Simulation summary

Task: estimate the r²SCAN result for Nb2MnB2 [P4/mbm].
Answer: total magnetic moment per atom 0.0 μB/atom

Task: estimate the r²SCAN result for Na2NbSbO6 [Imma].
Answer: total magnetic moment per atom 0.0 μB/atom

Task: estimate the r2SCAN+rVV10 result for KPt2Pb [R-3m].
Answer: total magnetic moment per atom 0.0 μB/atom

Task: estimate the r2SCAN+U result for Sc2AlCrO6 [R3].
Answer: total magnetic moment per atom 0.0 μB/atom

Q: What does r²SCAN give for Na3LaAl2P4 [P2/c]?
A: The total magnetic moment per atom is 0.0 μB/atom.

Task: estimate the r²SCAN result for CoReO4I [R3m] (remark: the magnetic order is undecided).
Answer: total magnetic moment per atom 0.0 μB/atom

Q: What does r²SCAN give for ZrIr2Be [Fm-3m]?
A: The total magnetic moment per atom is 0.0 μB/atom.

Task: estimate the r2SCANh result for Lu3CuBS6Cl [P63mc].
Answer: total magnetic moment per atom 0.0 μB/atom

Q: What does r2SCAN+rVV10 give for KNbV2O8 [Pnma]?
A: The total magnetic moment per atom is 0.0 μB/atom.

Q: What does GGA-PBE give for Ti2AlB6 [R-3m]?
A: The total magnetic moment per atom is 0.0 μB/atom.

Q: What does r2SCAN+U give for La2MnPdO6 [R-3]?
A: The total magnetic moment per atom is 0.0 μB/atom.

Task: estimate the HSE06+D3 result for matlockite-type BaIF [P4/nmm].
Answer: total magnetic moment per atom 0.0 μB/atom